| Compound | Symmetry | System | Theory | Remark | Isotropic component of the phosphorus-31 hyperfine tensor [MHz] | ³¹P dipolar HFC A_dip (A∥ = A_iso + 2A_dip) [MHz] |
|---|---|---|---|---|---|---|
| 4H-SiC | P63mc | P on C's site next to a vacancy of C, 4H polytype, charge 0, spin 1/2, on the hexagonal site of C and the quasi-cubic site of C, about Cs symmetry, nucleus: P with 4 Si at 2.14 to 2.26 Å, part of the defect, 3.4 Å from the atom with the most spin | DFT-HSE06 | this charge is never the stable one; the isotropic part lacks core polarization | -27.0 | -1.34 |
| zinc-blende GaP | - | P monovacancy, charge -2, spin 1/2, about C2 symmetry, nucleus: P with 4 Ga at 2.36 to 2.58 Å, 4.01 Å from the atom with the most spin, mean of 2 alike | r2SCAN on HSE06 geometries | this charge is never the stable one; rough, as it's sensitive to the k-mesh; the isotropic part lacks core polarization | 83.4 | 4.54 |
| zinc-blende InP | - | O substituting for P, charge 0, spin 1/2, about Td symmetry, nucleus: P with 4 In at 2.55 to 2.58 Å, 4.09 Å from the atom with the most spin, mean of 12 alike | DFT-HSE06 | the isotropic part lacks core polarization | 50.2 | 5.95 |
| alpha-quartz SiO2 | - | P substituting for O, charge 0, spin 1/2, about C1 symmetry, nucleus: P with 2 Si at 2.16 to 2.17 Å, part of the defect and with the most spin | PBEsol on HSE06 geometries | the isotropic part lacks core polarization; in a test radical the isotropic part was over 25% off the all-electron value | 130 | 270 |